Within DFT-LDA, Cs₂AuAs (Cmcm) is found to have a mh* (harmonic average over directions) of 0.810 m_0. PbNb₂O₆ (lead metaniobate) (C2/m) was studied in SOGGA (remark: without LO-TO splitting), where its highest phonon wavenumber at q = 0 (without LO–TO splitting) equals 821 cm⁻¹.